* the reaction PFO* → PF* + O* on Ir(111): r2SCAN+rVV10//rev-vdW-DF2 (remark: the same calculation in rev-vdW-DF2 missed its lab check) energy barrier for the surface reaction from the adsorbed initial state 1.71 eV
* SiF2N(CH3)2* → SiFN(CH3)2* + F* on the Si-terminated TaSi2(10-12) surface: r2SCAN+rVV10//rev-vdW-DF2 (remark: the same calculation in rev-vdW-DF2 missed its lab check) energy barrier for the surface reaction from the adsorbed initial state 1.30 eV
* surface decomposition of MoO2* to MoO* + O* on the Si termination of tetragonal-phase MoSi2(112): rev-vdW-DF2 (remark: this method missed its lab check; a much lower path may exist) energy barrier for the surface reaction from the adsorbed initial state 1.18 eV
* splitting of chemisorbed Mo(PF) into a molybdenum adatom and adsorbed PF on Mo(110): rev-vdW-DF2 (remark: this method missed its lab check) energy barrier for the surface reaction from the adsorbed initial state 0.76 eV
* CH2N* → HCN* + H* on the Si-terminated Mo5Si3(110) surface: r2SCAN+rVV10//rev-vdW-DF2 (remark: the same calculation in rev-vdW-DF2 missed its lab check; the barrier may be too low, as DFT didn't follow the whole path) energy barrier for the surface reaction from the adsorbed initial state 1.15 eV
* surface step AlH3(N(CH3)3)* → AlH2(N(CH3)3)* + H* on the Ni(111) surface: RPBE//rev-vdW-DF2 (remark: it probably has a faster way to split) energy barrier for the surface reaction from the adsorbed initial state 0.02 eV, apparent activation energy relative to the gas-phase reactant -1.73 eV
* ring-opening step cyclo[CHCHCHCHCHCHCHCH]* → CHCHCHCHCHCHCHCH* on the Cu(111) surface: rev-vdW-DF2 (remark: this method missed its lab check; only an estimate, as no saddle converged) energy barrier for the surface reaction from the adsorbed initial state 2.09 eV, apparent activation energy relative to the gas-phase reactant 0.28 eV
* BH* dissociation to B* and H* on the Ru(10-11) surface: r2SCAN+rVV10//rev-vdW-DF2 (remark: the same calculation in rev-vdW-DF2 missed its lab check) energy barrier for the surface reaction from the adsorbed initial state 0.00 eV
* dissociation step *AlH(CH3)2 → *AlH(CH3) + *CH3 on the Al-terminated (001) facet of theta-phase CuAl2: rev-vdW-DF2 (remark: this method missed its lab check) energy barrier for the surface reaction from the adsorbed initial state 0.17 eV, apparent activation energy relative to the gas-phase reactant -1.36 eV
* CH3CHCH* dissociation into CH3CCH* + H* on ScSi(010) (Sc/Si termination, c < a < b setting): RPBE//rev-vdW-DF2 (remark: the program warned about an electronic state) energy barrier for the surface reaction from the adsorbed initial state 1.30 eV
* loss of one H atom from adsorbed HCOOH to the Rh(111) surface, leaving COOH* and H*, at a CO precoverage of 9.9 per nm², 1.01 nm² cell: RPBE//rev-vdW-DF2 (remark: the reactant is unbound in this method, so this means little) energy barrier for the surface reaction from the adsorbed initial state 1.42 eV
* the reaction Pt(CH3)2* → Pt(CH2)(CH3)* + H* on Pt(111): RPBE//rev-vdW-DF2 (remark: a stray imaginary mode, so a lower structure may lie near) energy barrier for the surface reaction from the adsorbed initial state 0.78 eV
* the reaction Si2H6* → 2 SiH3* on Si/Ti-terminated C54-TiSi2(131) (axes a < b < c): RPBE//rev-vdW-DF2 energy barrier for the surface reaction from the adsorbed initial state 0.76 eV, apparent activation energy relative to the gas-phase reactant 0.09 eV
* reaction AlH(Me-amd)* → Al(Me-amd)* + H* on Al-terminated RuAl(100), Me-amd: N,N'-dimethylacetamidinate: optB88-vdW//rev-vdW-DF2 (remark: the same calculation in rev-vdW-DF2 missed its lab check) energy barrier for the surface reaction from the adsorbed initial state 0.95 eV
* reaction EtCpH* → (EtCp)* + H* on Ni-terminated δ-Ni2Si(100) (axes b < a < c), EtCpH: 1-ethylcyclopentadiene: r2SCAN+rVV10//rev-vdW-DF2 (remark: the same calculation in rev-vdW-DF2 missed its lab check) energy barrier for the surface reaction from the adsorbed initial state 0.80 eV, apparent activation energy relative to the gas-phase reactant -1.69 eV
* CH2CH* → CH2C* + H* on Al/Ni-terminated NiAl(110): optB88-vdW//rev-vdW-DF2 (remark: the same calculation in rev-vdW-DF2 missed its lab check) energy barrier for the surface reaction from the adsorbed initial state 0.55 eV
* the reaction Ni(iPr-dad)2* → Ni(iPr-dad)* + iPr-dad* on Ni/Si-terminated NiSi(111), iPr-dad: 1,4-diisopropyl-1,4-diazabutadiene: rev-vdW-DF2 (remark: this method missed its lab check; the path may rise further; only an estimate, as no saddle converged) energy barrier for the surface reaction from the adsorbed initial state 0.34 eV, apparent activation energy relative to the gas-phase reactant -1.52 eV
* the reaction Ir(CH3C(O)CHC(CH2)O)* → Ir* + CH3C(O)CHC(CH2)O* on Al/Ir-terminated IrAl(110): RPBE//rev-vdW-DF2 (remark: an earlier saddle may be higher; the saddle is mainly another motion than the bond's breaking) energy barrier for the surface reaction from the adsorbed initial state 0.99 eV
* SiCl2CH2CHCH2 dissociation into CH2CHCH2 and SiCl2 on the Si-terminated (011) surface of PtSi (lattice axes b < a < c): r2SCAN+rVV10//rev-vdW-DF2 (remark: the same calculation in rev-vdW-DF2 missed its lab check) energy barrier for the surface reaction from the adsorbed initial state 1.33 eV
* the reaction SiFN(CH3)2* → N(CH3)2* + SiF* on Si-terminated NbSi2(10-12): r2SCAN+rVV10//rev-vdW-DF2 (remark: the same calculation in rev-vdW-DF2 missed its lab check; the barrier may be too low, as DFT didn't follow the whole path) energy barrier for the surface reaction from the adsorbed initial state 0.41 eV
* loss of the N(CH3)2 ligand from Al(N(CH3)2)F2* to form AlF2* and N(CH3)2* on the Al-terminated (110) surface of Al3Ti: optB88-vdW//rev-vdW-DF2 (remark: the same calculation in rev-vdW-DF2 missed its lab check) energy barrier for the surface reaction from the adsorbed initial state 0.98 eV, apparent activation energy relative to the gas-phase reactant -1.54 eV
* the reaction C2H5* → C2H4* + H* on Al-terminated γ-TiAl(110): RPBE//rev-vdW-DF2 energy barrier for the surface reaction from the adsorbed initial state 1.17 eV
* scission of surface-bound SiHCH2CHCH2 into surface-bound CH2CHCH2 and SiH on the Co/Si termination of CoSi(100): RPBE//rev-vdW-DF2 energy barrier for the surface reaction from the adsorbed initial state 1.11 eV
* reaction Al(N(CH3)2)2(iPr-amd)* → Al(N(CH3)2)2* + iPr-amd* on Al/Co-terminated CoAl(110), iPr-amd: N,N'-diisopropylacetamidinate: optB88-vdW//rev-vdW-DF2 (remark: the same calculation in rev-vdW-DF2 missed its lab check) energy barrier for the surface reaction from the adsorbed initial state 0.24 eV, apparent activation energy relative to the gas-phase reactant -1.90 eV